Simulation summary

According to r2SCAN meta-GGA, tetragonal Hf2Sn [I4/mmm] ((001)-plane biaxial strain: -1.5%) has a volume per atom of 21.3 A^3/atom. At the DFT-LDA level, Lu2PN2 [I4/mmm] shows a formation energy of -0.91 eV per atom. At the r2SCAN meta-GGA level, rhombohedral In7P4As3 [R3m] (ordering with R3m symmetry, 43% of pairs unlike) shows a theoretical E_g^dir of 0.527 eV. At the GFN1-xTB (tight binding) level, rhombohedral ordered In0.8Al0.2P0.8Sb0.2 [R3m] (-0.5% [0001] uniaxial strain) shows a volume per atom of 26.3 A^3/atom. At the HISS level, orthorhombic ordered Hg0.6Zn0.4S0.4Te0.6 [Imm2] shows a theoretical bandgap energy of 0.85 eV. At the SevenNet-l3i5 (machine-learned potential) level, Nb3WCo2Ge3 [Amm2] shows a formation energy of -0.42 eV per atom. According to LAK, rhombohedral CaSbO3 [R-3] has a volume per atom of 13.9 A^3/atom. At the PET-MAD-S 1.6 (machine-learned potential) level, cubic CsBaHgBi [F-43m] shows a v_L (polycrystal) of 2.300 km s⁻¹, a polycrystalline shear wave velocity of 1.229 km s⁻¹ and an elastic Debye temperature θ_D of 117.5 K. At the HSE06 hybrid DFT level, Ba2NiPtO6 [P3m1] shows a theoretical bandgap energy of 2.45 eV. At the DFT (PBEsol) level, vacancy-ordered double perovskite Rb2SeBr6 (-2.4% [111] uniaxial strain) (remark: doubtful) shows an electron effective mass m* of 0.33 m0. At the PET-MAD-S 1.6 (machine-learned potential) level, orthorhombic ordered LaP0.2As0.8 [Immm] shows a bulk modulus K of 61 GPa. According to DFT (PBEsol), cubic CaLa2O4 [Fd-3m] (fixed CaLu2O4 cell) has a C11 of 190.0 GPa, a C12 of 229.9 GPa and a C44 of 12.07 GPa.